First-principles data

| compound | symmetry | case | functional | remark | result |
|---|---|---|---|---|---|
| rutile-type TiO2 with 1 Al on the Ti sublattice and 1 F on the O sublattice per 8-formula-unit cell | - | fully strained (110) epilayer on IrO2, lowest-energy configuration sampled, SG Cm, axes as in ideal rutile, a ≤ b | r2SCAN+rVV10 | not checked against measurements; undoped rutile TiO2 comes out much too soft; includes local shifts around the defects | average Ti polar off-centering along a 0.003 Å; mean polar displacement Δ_Ti along b 0.003 Å; site-averaged Ti polar displacement δ_c 0.202 Å |
| alpha-quartz SiO2 | P3221 | Pd on Si's site, net spin 2 μB at charge 0 and 1 μB at charge -1, in a metastable form at charge -1 | r2SCAN | the spin is unsure; a lower state was found; such barriers missed their lab check, and real ones can be far lower | Marcus-theory energy barrier to electron capture, initial charge 0 2.42 eV; E_b (Marcus), hole capture, q = -1 0.43 eV |
| bare MgO(100) | - | surface Mg atom (bonded to 5 O, and to Cl of the adsorbate; 0.3 Å above the adsorbate-free surface's top heavy atom) beside reacted SiMe3Cl (split into C3H9Si (on O) and Cl (on Mg)), coverage 0.71 per nm² | PBEsol ΔSCF on r2SCAN+rVV10 geometries | its lab check passed, but had no case like this; its calibration, in a metal, may not carry over; other products may be lower | Mg 2p3/2 core-level binding energy (CLBE, from the surface's pre-adsorption vacuum level, aligned to one measured peak) 53.27 eV |
| F atom loss from gaseous TaHF to form TaH | - | - | ωB97M-V//ωB97X-D3(BJ) | not checked against measurements; includes a large, rough spin-orbit shift; a ground state's spin is unsure | bond dissociation energy (BDE) at 0 K 6.26 eV |